Computed values

Within r2SCAN, BiPa4Te3 (space group Im-3m) (no spin) is found to have a shear modulus μ of 53.7 GPa and an elastic modulus of 137 GPa.
DyRh4Pb (space group F-43m) was studied in r2SCAN, where its density equals 12.48 g/cm3, its decomposition energy ΔE_d (compound minus competing phases) equals 31 meV atom⁻¹ and its total DOS at the Fermi energy equals 0.82 per eV per atom.
Within r2SCAN, K2PH2 (space group Cm) is found to have a formation enthalpy of -0.32 eV per atom.
Within PBE, CsVMoCl6 (space group P3m1) is found to have a formation enthalpy of -1.34 eV per atom.
Within r2SCAN, NaAcO2 (space group I41/amd) is found to have a low-frequency dielectric constant of 15.1.
Cu2Pd5O8 (space group Immm) was studied in r2SCAN, where its density equals 6.47 g/cm3, its decomposition energy ΔE_d (compound minus competing phases) equals 48 meV atom⁻¹, its crystal binding energy relative to isolated atoms equals 3.98 eV per atom and its total DOS at the Fermi energy equals 0.48 per eV per atom.
Rb2UO4 (space group I4/mmm) was studied in PBE, where its calculated direct band gap equals 1.97 eV.
Within r2SCAN+U, Co2UO6 (space group P-31m) is found to have a K_0 of 241 GPa.
Within HSE06, NaCuO (space group I4/mmm) is found to have a calculated direct band gap of 2.82 eV.
Within PBE, Li2V5F12 (space group P312) is found to have a formation enthalpy of -2.52 eV per atom.
CaHfS3 (space group Cmcm) was studied in rev-vdW-DF2, where its volume per atom equals 20.7 Å^3/atom.
Within r2SCAN+U, K3Ni2PdF9 (space group P4/mmm) is found to have a density of 4.10 g/cm3 and a decomposition energy ΔE_d (compound minus competing phases) of 16 meV atom⁻¹.
Within HSE06, LiMnF4 (space group I41md) is found to have a calculated bandgap of 3.90 eV.
Experimentally, CoCl2 (R-3m) has a formation enthalpy of -1.123 eV/atom (298 K). Within r2SCAN+rVV10, CoCl2 (space group Cmce) is found to have a formation enthalpy of -1.07 eV per atom.
K3Cu3AlF12 (space group R-3m) was studied in r2SCAN+rVV10, where its volume per atom equals 12.8 Å^3/atom.
LuSc3O6 (space group R3) was studied in HSE06, where its formation enthalpy equals -3.67 eV per atom.